Simulation summary

YNbSe2Te2 in P-6m2 (P = 4 GPa) was studied in LDA, where its density of states within about 0.2 eV of the Fermi level equals 0.933 states/eV per atom.
Within r2SCAN, B2 RuTi is found to have a density of states within about 0.2 eV of the Fermi level of 0.222 states/eV per atom, a mean Fermi velocity of 7.463 10⁵ m/s, a shear modulus (Hill average) of 118.8 GPa, a Young's modulus (Hill average) of 304.2 GPa, an elastic constant C11 of 456.5 GPa and an elastic constant C12 of 117.8 GPa.
Within PBEsol, HfMo2CN2 in P3m1 is found to have a density of states within about 0.2 eV of the Fermi level of 0.495 states/eV per atom.
PdAu in R-3m ((0001) biaxial strain, ε = -0.5%) was studied in PBEsol, where its density of states within about 0.2 eV of the Fermi level equals 0.649 states/eV per atom, its mean Fermi velocity equals 5.129 10⁵ m/s, its energy relative to the unstrained cell equals 0.543 meV/atom and its mean in-plane stress, positive in tension equals -1.348 GPa.
Within r²SCAN+rVV10, Ga3N2Sb in P3m1 ((0001) biaxial strain, ε = +2.25%) (remark: doubtful: the k-mesh, or the interpolation on it, may be too coarse) is found to have a density of states within about 0.2 eV of the Fermi level of 0.175 states/eV per atom.
Within rev-vdW-DF2, TiWAl2 in Pmmm (+4.5% shear strain between [001] and [010]) is found to have a density of states within about 0.2 eV of the Fermi level of 0.528 states/eV per atom and a mean Fermi velocity of 4.126 10⁵ m/s.
Within TPSS, HfTi3Si4 in Pmmm is found to have a density of states within about 0.2 eV of the Fermi level of 0.533 states/eV per atom.
Nb2RuCu in P4/mmm (uniaxial strain ∥ [001]: -2%) was studied in r2SCAN, where its density of states within about 0.2 eV of the Fermi level equals 0.737 states/eV per atom, its mean Fermi velocity equals 3.091 10⁵ m/s, its energy relative to the unstrained cell equals 1.792 meV/atom and its uniaxial stress, positive in tension equals -1.752 GPa.